Computed values

Crystal; Space group; Case; Method; Remark; B0 [GPa]
Y3ScGeBiS2; Pm; -; PET-OMat-S (machine-learned potential); -; 67
monoclinic lanthanum gold silicide (La₃Au₂Si₄); C2/m; -; DFT (r2SCAN); -; 95
ZrRu5Si4; P4/mmm; -; MACE-MPA-0 (machine-learned potential); -; 256
Cu4SnSb; P4mm; -; SevenNet-l3i5 (machine-learned potential); -; 96
orthorhombic Y₂MnRu₂ intermetallic; Immm; -; MACE-MPA-0 (machine-learned potential); -; 99
trigonal AlGa₄BP₆; P3m1; -; PET-OMat-S (machine-learned potential); -; 84
tetragonal PtPd₂Al intermetallic; P4/mmm; -; PET-OMat-S (machine-learned potential); -; 183
Ta4CoRh; F-43m; -; DFT (r2SCAN); "not the ground state; doubtful"; 179
hexagonal CaAu₃Ni₂ intermetallic; P6/mmm; -; DFT (PBEsol); -; 132
Y8CoAg2; C2/m; -; MACE-MPA-0 (machine-learned potential); -; 53
orthorhombic Fe₆Pt₅Ni intermetallic; Immm; -; EAM (force field); -; 194
Ga3AlBP5; R3m; -; DFT (r2SCAN); -; 96
Cr4CN; I-4m2; -; MACE-MPA-0 (machine-learned potential); -; 218
cubic VMo₃ intermetallic; Fm-3m; at 5 GPa; optB88-vdW; -; 265
trigonal calcium manganese fluoride (CaMnF₆); P312; -; DFT (PBEsol); -; 43
trigonal hafnium niobium indium carbide (HfNbInC); P-3m1; -; hybrid DFT (HSE06); -; 155
hexagonal Pt₅Ag intermetallic; P-62m; -; DFT (PBEsol); -; 245
AgMnF3; Pm-3m; -; DFT (PBEsol); -; 84
IrGa; Pnma; -; DFT (r2SCAN); -; 154
CaTi2In4; I4/mmm; -; PET-OMat-S (machine-learned potential); -; 61
trigonal diphosphorus triselenide; P-3m1; -; rev-vdW-DF2; -; 42
cubic Pt₇Sn intermetallic; Fm-3m; -; DFT (r2SCAN); -; 246
tetragonal Hf₂NbGa₂ intermetallic; P4/mbm; on the lattice of Ta2NbGa2; PET-OMat-S (machine-learned potential); -; 196
tetragonal tungsten germanide (WGe); P4/nmm; -; DFT (PBEsol); -; 219